First-principles data

Formula & Symmetry & Case & Method & Remark & Result \\
\hline
Ca$_{2}$Cu$_{4}$SeO$_{3}$ & No. 8 & - & SevenNet-l3i5+D3(BJ) (machine-learned potential) & without LO-TO splitting & maximum zone-center phonon frequency (no LO-TO splitting) 433 cm⁻¹ \\
SrCa$_{2}$S$_{3}$ & No. 164 & - & PBEsol & - & n$_{avg}$ (long-wavelength limit, mean over directions) 2.260; birefringence (n$_{e}$ − n$_{o}$) 0.004 \\
Y$_{2}$ScRh$_{3}$ & No. 123 & - & r²SCAN & - & crystal density 7.835 g/cm³; mean nearest-neighbour distance 2.871 Å; lattice parameter a 3.311 Å; c 10.28 Å; Rh-site bond distance averaged over the first neighbor shell 3.042 Å \\
Hf3VCN3 & I4mm & - & TPSS & not the ground state; doubtful: it includes the strain energy of another functional's geometry & E$_{form}$ -1.49 eV per atom \\
CaSn2 & P-3m1 & +1.5% uniaxial strain along [11-20] & PBEsol & - & lowest ω$_{opt}$(Γ) (< 0 if imaginary) 132.5 cm⁻¹ \\
Ca$_{2}$SbI & No. 166 & - & LDA & - & hole conductivity effective mass (directional harmonic mean) 0.434 m_0 \\
In$_{2}$AlSb$_{3}$ & No. 156 & - & PET-OMAD-S (machine-learned potential) & - & E$_{form}$ -0.08 eV per atom \\
CsRbIn2Br6 & Cm & - & AM05 & - & calculated energy gap 2.65 eV \\
Cd$_{3}$BiClI$_{2}$ & No. 6 & - & r²SCAN & - & m$_{e}$* 0.10 m_0 \\
TiN$_{2}$O$_{6}$F$_{2}$ & No. 147 & - & HSE06+D3 & - & calculated smallest direct gap 4.380 eV \\
Na$_{2}$LiAu$_{3}$C$_{6}$ & No. 155 & - & PBEsol & - & Hill-averaged shear modulus G$_{H}$ 19.20 GPa; E$_{VRH}$ 49.50 GPa; maximum phonon frequency at Γ (simulation cell) 1989 cm⁻¹; mixing energy relative to LiAuC$_{2}$ and NaAuC$_{2}$ in the P$\bar{6}$m2 structure 3.179 meV/atom; ν$_{VRH}$ 0.289 \\
ScTaIr2 & Cmmm & - & rev-vdW-DF2 & - & E$_{form}$ -0.73 eV per atom \\